r2SCAN+rVV10 with HSE06 band edges gives a cubic LaSb(100)/monoclinic MgWO₄(11-1) Schottky contact (remark: this method failed a lab check: a barrier's change between two metals on one substrate) a barrier height Φ_Bn of 0.31 eV and a barrier height Φ_Bp of 4.50 eV.